CaGe2NiRu in I-4m2 by r2SCAN → lattice constant a 4.032 Å, lattice constant c 10.53 Å, density 6.695 g/cm³, mean distance to the nearest neighbour 2.546 Å, shortest distance between two atoms 2.395 Å
InMnScSe3 in Cmcm, mercury at the indium position, 1 in 6 by PBEsol (remark: not the ground state) → lattice constant a 3.836 Å, lattice constant b 13.34 Å, lattice constant c 10.46 Å, mean distance from the doped site to its 10 nearest neighbours 3.267 Å, change in volume per atom -0.488 %
Pt2Te3 in C2/m by PBEsol → lattice constant a 6.946 Å, lattice constant b 4.013 Å, lattice constant c 16.95 Å, density 10.97 g/cm³, mean distance to the nearest neighbour 2.653 Å, mean distance from Pt to its 6 nearest neighbours 2.674 Å
B2Co2Hf in I4/mmm, rhodium at the cobalt position, 25% Rh by r2SCAN → lattice constant a 3.514 Å, lattice constant c 8.512 Å, mean distance from the doped site to its 4 nearest neighbours 2.161 Å, change in volume per atom 5.074 %